Simulation summary

We ran GGA-PBEsol on rhombohedral BaSr$_3$F$_8$ (R$\bar{3}$m, No. 166) (+1% biaxial strain in the (0001) plane) and found that its elastic strain energy is 0.821 meV atom⁻¹ and its avg. in-plane stress (+ = tension) is 1.083 GPa. We ran SevenNet-l3i5 (machine-learned potential) on rhombohedral Mg$_3$Zn$_2$O$_5$ (R$\bar{3}$m, No. 166) (-1% uniaxial strain along [1-100]) and found that its elastic strain energy is 0.673 meV atom⁻¹ and its uniaxial tensile stress (negative in compression) is -2.206 GPa. We ran SevenNet-l3i5+D3(BJ) (machine-learned potential) on Pb2HfZrO6 (P4mm) (+1.6% biaxial strain in the (110) plane, other dimensions held) and found that its elastic strain energy is 6.865 meV atom⁻¹ and its avg. in-plane stress (+ = tension) is 4.455 GPa. When orthorhombic SrPbZr$_2$O$_6$ (Pmm2, No. 25) (-1.6% biaxial strain in the (010) plane) is calculated with MACE-MPA-0 (machine-learned potential), the elastic strain energy is 6.214 meV atom⁻¹ and the avg. in-plane stress (+ = tension) is -4.307 GPa. We ran PET-OMat-S (machine-learned potential) on orthorhombic TiWO$_5$ (Amm2, No. 38) (+3% uniaxial strain along [001]) and found that its elastic strain energy is 8.034 meV atom⁻¹ and its uniaxial tensile stress (negative in compression) is 6.233 GPa. We ran PET-OMat-S+D3(BJ) (machine-learned potential) on rock-salt NaBr (Fm$\bar{3}$m, No. 225) (+1.2% biaxial strain in the (001) plane) and found that its elastic strain energy is 1.168 meV atom⁻¹ and its avg. in-plane stress (+ = tension) is 0.579 GPa. We ran GGA-PBE on rutile TiO$_2$ (P4$_2$/mnm, No. 136) (+1% uniaxial strain along [100]) and found that its elastic strain energy is 0.453 meV atom⁻¹ and its uniaxial tensile stress (negative in compression) is 1.431 GPa. We ran optB88-vdW on 1T-HfSe$_2$ (P$\bar{3}$m1, No. 164) (+3% biaxial strain in the (0001) plane) and found that its elastic strain energy is 18.10 meV atom⁻¹ and its avg. in-plane stress (+ = tension) is 3.639 GPa.